First-principles data

a substitutional nitrogen impurity (N_O) in an amorphous oxide of In and Ga in the atomic ratio 1:5 (at an O site originally bonded to Ga at 1.84 Å, Ga at 1.90 Å, Ga at 1.98 Å) was studied in DFT-HSE06 (remark: a learned potential made the glass; not checked against measurements, and a related check on crystals missed; a single hole may be bound too weakly; one site in one model; includes a lasting rearrangement of the glass), where its transition level below conduction band (0/-1) equals 1.18 eV and its transition level above valence band (0/-1) equals 2.01 eV. The point defect Ir_Zr in m-zirconium oxide was studied in DFT-r2SCAN (remark: the spin is unsure), where its unpaired electrons (charge +3) equals 2, its unpaired electrons (charge +2) equals 3, its unpaired electrons (charge 0) equals 1, its unpaired electrons (charge -1) equals 0.0, its unpaired electrons (charge -3) equals 0.0 and its local moment on the Ir atom (charge +3, in its PAW sphere) equals 0.91 μB. Within transition-state theory on optB88-vdW//r²SCAN+rVV10, the reaction O-H* + Ru(EtCp)(dmpd) → O-Ru(EtCp)* + Hdmpd (Ru(EtCp)(dmpd) = (2,4-dimethylpentadienyl)(ethylcyclopentadienyl)ruthenium) at a full inhibitor layer of bis(dimethylamino)dimethylsilane (bound by SiMe2(NMe2)2 + H* → SiC4H12N* + C2H7N; 2.1 per nm²) on amorphous SiO2 surface with an OH density of 4.1 nm⁻² (1.45 nm² cell, gas at 10 Pa) (remark: not checked against measurements; one patch of a glass that a learned potential made; the slab has a lower form; with estimated vibrations) is found to have a Arrhenius activation energy of the reaction from the adsorbed state (250 °C) of 1.22 eV, a log10 of the rate constant of the reaction from the adsorbed state in s⁻¹ (250 °C) of 1.7, a log10 of the reverse rate constant in s⁻¹ (250 °C) of 11.1, a Arrhenius activation energy of desorption of the gaseous product (250 °C) of 1.47 eV, a log10 of the rate constant of desorption of the gaseous product in s⁻¹ (250 °C) of 5.5 and a log10 of the reaction probability per collision (250 °C) of -13.3. wz-Al0.75Sc0.25N with a cation-site Lu concentration of 2.08% (stress-free, one quasi-random Al35Sc12LuN48 cell) was studied in r²SCAN+rVV10, where its mean Born effective charge of N (perpendicular to c) equals -2.71 e and its mean Born effective charge of N (along c) equals -2.87 e. Within harmonic transition-state theory on optB88-vdW//rev-vdW-DF2, the step in which adsorbed NH2 and adsorbed O react to give adsorbed NH and adsorbed OH on Rh(211) (remark: the same calculation in rev-vdW-DF2 missed its lab check on barriers) is found to have a log10 of the forward rate constant in s⁻¹ (200 °C, per site at unit coverages) of 1.5, a log10 of the forward rate constant in s⁻¹ (300 °C, per site at unit coverages) of 3.4, a log10 of the forward rate constant in s⁻¹ (400 °C, per site at unit coverages) of 4.7 and a log10 of the backward rate constant in s⁻¹ (300 °C, per site at unit coverages) of 4.3. The band of the up-and-down vibration of H bonded to three Ru (one mode per cell) at the reacting site after the step aniline → NHPh* + H* (aniline dissociates at a bond to H) on clean Ru(0001) (1.0 nm² cell) was studied in DFT-PBEsol (remark: not checked against measurements; the product may have lower forms), where its infrared intensity (per cell, field normal to the surface) equals 0.2 km/mol. Within r²SCAN+rVV10, tetrakis(dimethylamido)titanium adsorbed on a full inhibitor layer of acetic acid (bound by AcOH + NH2* → C2H3O2* + NH3; 4.3 per nm²) on a-Si3N4 with 4.3 NH2/nm² and 4.3 NH/nm² (1.16 nm² cell) (remark: not checked against measurements; one patch of a glass that a learned potential made; the slab has a lower form) is found to have a molecular adsorption energy (negative if bound) of -0.87 eV. the reaction Pt(CO)(g) + e⁻ → Pt⁺(g) + CO(g) + 2e⁻ was studied in PBE0-D3(BJ)//ωB97X-D3(BJ) (remark: not checked against measurements; includes a large, rough spin-orbit shift), where its thermochemical threshold energy at 0 K equals 11.95 eV. hydroxylated monoclinic HfO2(-111) (2.3 terminal OH and 2.3 bridging OH per nm²) with adsorbed CH2F2 (coverage 0.76 per nm², intact) was studied in r²SCAN+rVV10 (remark: not checked against measurements), where its adsorption energy (negative if bound) equals -0.77 eV. Within r²SCAN+rVV10, the 180° (11-20) wall in R3c-structured LiNb0.636Ta0.364O3 (the Y wall, one random arrangement of 220 sites) is found to have a lattice constant a (of a single domain) of 5.116 Å and a lattice constant c (of a single domain) of 13.81 Å. Within rev-vdW-DF2, the step in which adsorbed IrCl(CO)3 and adsorbed Si react to give adsorbed Ir(CO)3 and adsorbed SiCl on Ir(111) is found to have a Ir-Cl distance in the transition state (breaking bond) of 3.27 Å, a Cl-Si distance in the transition state (forming bond) of 2.57 Å, a magnitude of the transition state's imaginary frequency (rigid slab) of 75 cm-1, a net Bader charge on the adsorbate in the transition state of 0.40 e and a zero-point correction to the forward barrier of -0.02 eV. Within ωB97M-V//ωB97X-D3(BJ), the gas-phase dissociation Mo(NH3)⁺ → Mo⁺ + NH3 (remark: not checked against measurements) is found to have a dissociation energy at 0 K of 1.86 eV. A Ga atom (neighbours O at 1.82, 1.83, 1.85 and 1.91 Å; nearest metal In at 2.92 Å; 2.92 Å from the defect) at interstitial H (charge 0; as H on metal; nearest metals Zn at 1.7 Å, Zn at 2.7 Å, Zn at 2.8 Å, Ga at 2.9 Å and Zn at 3.0 Å) in a-InGaZnO4 was studied in LAK on r²SCAN geometries (remark: a learned potential made the glass; the isotropic part lacks core polarization; this form is never the stable one in HSE06), where its isotropic ⁶⁹Ga hyperfine coupling equals -20.1 MHz, its principal ⁶⁹Ga hyperfine value (smallest in size) equals -19.4 MHz, its principal ⁶⁹Ga hyperfine value (middle in size) equals -20.2 MHz and its principal ⁶⁹Ga hyperfine value (largest in size) equals -20.7 MHz. Within PBEsol ΔSCF on r²SCAN+rVV10 geometries, an N atom (bonded to 2 C and Zr, and to Ru of the surface; one of 2 alike) of intact adsorbed ZrCp(NMe2)3 on pristine RuAl (110) facet (coverage 1.00 per nm²) (remark: not checked against measurements) is found to have a core-level N 1s binding-energy shift (relative to N bonded to 2 C and Zr in gaseous ZrCp(NMe2)3, after adding the adsorbate-free surface's work function) of 0.58 eV. Within RPBE//rev-vdW-DF2, SiClF on Ni/Si-terminated NiSi(111) (remark: the same calculation in rev-vdW-DF2 missed its lab check; some starts fell apart, so it may be short-lived) is found to have a formation energy (against HF(g), SiH4(g), HCl(g) and H2(g)) of -2.22 eV. the gas-phase dissociative electron attachment e⁻ + Hf(NMe2)3(OH) → Hf(NMe2)2(OH)⁻ + NMe2 was studied in ωB97M-V//ωB97X-D3(BJ) (remark: not checked against measurements), where its thermochemical threshold energy at 0 K equals 3.86 eV. Within ωB97M-V//ωB97X-D3(BJ), the removal of PF3 from gaseous Ni(CO)2(PF3) to leave Ni(CO)2 (remark: not checked against measurements) is found to have a bond dissociation energy at 0 K of 1.24 eV. the gas-phase dissociative ionization e⁻ + Zn(acac) → Zn⁺ + acac + 2 e⁻ (acac: acetylacetonato) was studied in ωB97M-V//ωB97X-D3(BJ) (remark: not checked against measurements), where its thermochemical threshold energy at 0 K equals 11.06 eV. a (110) superlattice of rutile TiO2 and SnO2 (2 and 2 cation planes in turn, stress-free, space group P-1) was studied in r²SCAN+rVV10 (remark: not checked against measurements), where its share of O in the valence band edge equals 0.99, its share of Ti in the conduction band edge equals 0.50, its share of Sn in the conduction band edge equals 0.26 and its share of O in the conduction band edge equals 0.24. An O atom (neighbours Ga at 1.88 Å (which has 5 O), Ga at 2.06 Å (5 O), Zn at 2.16 Å (5 O), In at 2.16 Å (5 O); 3.84 Å from the defect) at interstitial H (charge -1; as H on metal; nearest metals In at 1.8 Å, In at 2.2 Å, Ga at 2.9 Å, In at 3.0 Å and Zn at 3.7 Å) in amorphous In-Ga-Zn oxide (In:Ga:Zn = 3:1:1) was studied in LAK ΔSCF on r²SCAN geometries (remark: not checked against measurements; a learned potential made the glass; usually not the lowest form at this charge; includes a lasting rearrangement of the glass; without the cell's charged background, about 0.2 eV higher per unit of positive charge), where its core-level O 1s binding-energy shift (relative to its element's mean in the defect-free film) equals -0.04 eV. a free-standing (210) film of 16 cation layers cut from rock salt (Fm-3m) MgO (bare) was studied in r²SCAN+rVV10 (remark: not checked against measurements), where its spacing between cation layers 1 and 2 (counted from the surface, mean of both faces) equals 0.955 Å, its spacing between cation layers 2 and 3 (counted from the surface, mean of both faces) equals 0.731 Å, its spacing between cation layers 3 and 4 (counted from the surface, mean of both faces) equals 1.083 Å, its spacing between cation layers 4 and 5 (counted from the surface, mean of both faces) equals 0.909 Å, its spacing between cation layers 5 and 6 (counted from the surface, mean of both faces) equals 0.929 Å and its spacing between cation layers 6 and 7 (counted from the surface, mean of both faces) equals 0.942 Å. the gas-phase dissociative ionization e⁻ + Cu(acac)(OH2) → Cu(acac) + H2O⁺ + 2 e⁻ (acac: acetylacetonato) was studied in r²SCAN-D4//ωB97X-D3(BJ) (remark: not checked against measurements), where its thermochemical threshold energy at 0 K equals 13.15 eV. the gas-phase reaction PdCl2(PMe3)2 → PdCl2(PMe3) + PMe3 was studied in a collision-limit estimate on ωB97M-V//PBE0-D3(BJ) (remark: not checked against measurements), where its log10 of an upper bound on the high-pressure rate constant in s⁻¹ (200 °C) equals 0.3, its log10 of an upper bound on the high-pressure rate constant in s⁻¹ (300 °C) equals 3.6 and its log10 of an upper bound on the high-pressure rate constant in s⁻¹ (400 °C) equals 5.9. Within HISS, one excess H2O in molecular or dissociated (2 OH) form in a-InGaZnO (In/Ga/Zn = 1/3/6) (at a site beside a void where it rests at charge 0 as two hydroxyls, with O bonded to Ga at 1.86 Å, Ga at 1.90 Å, and O bonded to Zn at 1.97 Å, Zn at 2.04 Å, Zn at 2.07 Å) (remark: a learned potential made the glass; not checked against measurements, and a related check on crystals missed; one site in one model) is found to have an energy as two hydroxyls less that as the whole molecule of -1.01 eV. the isolated neutral Ca–Ru diatomic system (lowest electronic state found, positive if the Ru end is positive) was studied in scalar-relativistic r²SCAN, where its dipole moment (1.2 Å apart) equals 0.89 D, its dipole moment (1.3 Å apart) equals 0.14 D, its dipole moment (1.4 Å apart) equals -0.68 D, its dipole moment (1.5 Å apart) equals -1.48 D, its dipole moment (1.6 Å apart) equals -2.24 D and its dipole moment (1.8 Å apart) equals -4.53 D. The reaction Mo(CO)5* + H2 → Mo(CO)5(H2) (which leaves the surface) on amorphous WO3 with 4.1 OH per nm² (a model of tungsten's native oxide), carrying the product of Mo(CO)6 → Mo(CO)5* + CO (1.46 nm² cell, gas at 10 Pa) was studied in transition-state theory on optB88-vdW//r²SCAN+rVV10 (remark: not checked against measurements; one patch of a glass that a learned potential made; the precursor's own reaction is doubtful), where its Arrhenius activation energy of the reaction from the adsorbed state (250 °C) equals 0.60 eV, its log10 of the rate constant of the reaction from the adsorbed state in s⁻¹ (250 °C) equals 5.9, its log10 of the reverse rate constant in s⁻¹ (250 °C) equals 10.0, its log10 of the rate constant of desorption of the gaseous product in s⁻¹ (250 °C) equals 12.3 and its log10 of the reaction probability per collision (250 °C) equals -6.4. The band of the symmetric C-H stretch of CH3 bonded to Si (3 modes per cell) at the reacting site after the step SiMe3(NMe2) → SiMe3* + NMe2* on bare Si(100), with buckled dimers (p(2×2)) (1.2 nm² cell) was studied in r²SCAN+rVV10 (remark: the product may have lower forms), where its harmonic wavenumber (intensity-weighted mean) equals 2998 cm-1, its anharmonic wavenumber (Morse estimate) equals 2868 cm-1 and its harmonic wavenumber with D in place of H equals 2153 cm-1. Within DFT-r2SCAN, an added oxygen atom in amorphous Mo2C (in one cell, at the highest saddle of the easiest endless path, with nearby atoms Mo 2.01, Mo 2.09, Mo 2.11, Mo 2.25, C 2.29, Mo 2.48 Å away, without zero-point energy) (remark: not checked against measurements; for H in metallic glasses such barriers are mostly above the measured ones; a learned potential made the glass) is found to have an activation energy of permeation (per atom, from triplet O2 gas) of -0.44 eV and an activation energy of diffusion of 2.11 eV. Mn diffusing interstitially in C (carbon) (space group #227) (path: the lowest for long-range travel, charge +1) was studied in DFT-r2SCAN (remark: this method missed its lab check), where its lowest principal value of the saddle's elastic dipole less the ground state's orientation average (positive if it expands the crystal) equals -13.6 eV, its middle principal value of the saddle's elastic dipole less the ground state's orientation average (positive if it expands the crystal) equals 12.2 eV and its highest principal value of the saddle's elastic dipole less the ground state's orientation average (positive if it expands the crystal) equals 13.7 eV. The point defect C_O in rhombohedral LN (space group #161) was studied in r²SCAN with HSE06 band edges (remark: the host's gap is unsure), where its transition level above valence band (+4/-2) equals 3.38 eV and its transition level below conduction band (+4/-2) equals 1.65 eV. the aqueous cleavage of the Si-O bond of Si(OH)2F-OSiH3 (a cluster model of SiO2) by HF (3 further explicit waters, etchant at 1 mol/L, associative path) was studied in ωB97M-V/SMD//B3LYP-D4 (remark: this method missed its lab check), where its electronic energy of the product complex relative to the separated reactants equals -46.7 kJ/mol. the second intermediate in the aqueous cleavage of the Si-N bond of Si(OSiH3)2(OH)-NHSiH3 (a cluster model of silicon oxynitride) by water (3 further explicit waters, in pure water, associative path; at this point: adduct) was studied in ωB97M-V/SMD//B3LYP-D4, where its Si-N Wiberg bond order (bond to the leaving group) equals 0.66, its intrinsic atomic orbital charge on the central Si equals 1.81 e and its intrinsic atomic orbital charge on the leaving N equals -1.14 e.